Task: estimate the r²SCAN+rVV10 result for the reaction C4H12NSi* + H2 → C4H13NSi + H* at a full inhibitor layer of bis(dimethylamino)dimethylsilane (bound by SiMe2(NMe2)2 → SiC4H12N* + C2H6N*; 1.3 per nm²) on bare W(110) (1.48 nm² cell) (remark: this method missed its lab check on layers' densities and losses).
Answer: reaction energy (from the separated reactants to the separated products) 1.51 eV

Task: estimate the rev-vdW-DF2 result for the reaction NH3* → NH2* + H* on Ru(0001) precovered with 2.9 tmm per nm² (1.02 nm² cell, tmm: trimethylenemethane) (remark: not checked against measurements).
Answer: reaction energy (each species adsorbed separately) -0.39 eV

Q: What does r²SCAN+rVV10 give for the reaction N-H* + Ru(tmm)(CO)3 → N-Ru(CO)3(tmm·H)* (Ru(tmm)(CO)3 = tricarbonyl(trimethylenemethane)ruthenium) at a full inhibitor layer of butanal (bound by butanal → C4H8O*; 0.9 per nm²) on amorphous Si3N4 film surface with NH2 and NH site densities of 4.3 and 4.3 nm⁻², respectively (surface cell area 1.16 nm²) (remark: not checked against measurements; its edge-sharing tetrahedra may be unusually reactive; one patch of a glass that a learned potential made; the slab has a lower form)?
A: The reaction energy (from the separated reactants to the adsorbed products) is -0.32 eV.

Task: estimate the r²SCAN+rVV10 result for the reaction [C4H9S]* + MoO2Cl2 → Cl* + [C4H9S]MoO2Cl at a full inhibitor layer of butanethiol (bound by BuSH + OH* → C4H9S* + H2O; 2.7 per nm²), less one molecule per cell, on a-TiO2 (4.1 OH/nm²) (surface cell area 1.46 nm²) (remark: not checked against measurements; one patch of a glass that a learned potential made).
Answer: reaction energy (from the separated reactants to the separated products) -0.06 eV

Q: What does HSE06-D3(BJ)//r²SCAN+rVV10 give for the etch step (*Ge)3GeCl + NH3(g) → (*Ge)3Ge(NH2) + HCl(g) (NH3 replacing Cl) on Cl-Ge(111) surface with each top Ge atom singly terminated (cell area 1.25 nm²) (remark: not checked against measurements; other bonds change too)?
A: The reaction energy (from the separated reactants to the separated products) is 0.62 eV, the reaction energy (from the separated reactants to the adsorbed products, before desorption) is 0.33 eV and the desorption energy of the gaseous product is 0.30 eV.

Q: What does r²SCAN+rVV10//rev-vdW-DF2 give for SiHCl3(ads) → SiCl3(ads) + H(ads) on the Rh(211) surface (remark: not checked against measurements; the slab's lower magnetic state isn't used)?
A: The reaction energy (each species adsorbed separately) is -2.04 eV.

Q: What does rev-vdW-DF2 give for *Ti(NH2)F4 → *Ti(NH)F4 + *H on the N/Ti-terminated TiN(100) facet (remark: this method puts whole depositions too far uphill)?
A: The reaction energy (each species adsorbed separately) is 0.85 eV.

Task: estimate the r²SCAN+rVV10 result for the reaction Ge (adatom) + Si (top layer) → Ge (top layer) + Si (adatom) (an adatom's exchange into the top layer) on clean Si(001)-(2×1) under +3.0% biaxial strain (2.51 nm² supercell) (remark: not checked against measurements; a bare dimer is flat rather than buckled in some state; on this stretched face a flat dimer may be lower).
Answer: reaction energy 0.49 eV and reaction energy (to the product, at the best site found) 0.39 eV

Q: What does rev-vdW-DF2//r²SCAN+rVV10 give for the reaction SiCl2(g) → SiCl2* (addition to dangling bonds; the Si atom bridges the two sites) at two bonded surface atoms (bare Si and bare Si) on hydrogen-passivated silicon (110) surface outside the reaction site (1.25 nm² supercell) (remark: not checked against measurements)?
A: The reaction energy (from the separated reactants to the product) is -1.97 eV.

Task: estimate the RPBE//rev-vdW-DF2 result for the reaction NH3* + I* → NH2* + HI* on Ni(111) (remark: not checked against measurements).
Answer: reaction energy (each species adsorbed separately) 2.11 eV

Q: What does r²SCAN+rVV10//rev-vdW-DF2 give for the reaction Al(EtCp)Cl2* → AlCl2* + (EtCp)* on Al/Ir-terminated IrAl(110) (remark: this method puts whole depositions too far uphill)?
A: The reaction energy (each species adsorbed separately) is 0.23 eV.

Task: estimate the rev-vdW-DF2 result for TaNCl3* → TaCl3* + N* on ε-TaN(10-11) (N-terminated) (remark: this method puts whole depositions too far uphill).
Answer: reaction energy (each species adsorbed separately) 0.93 eV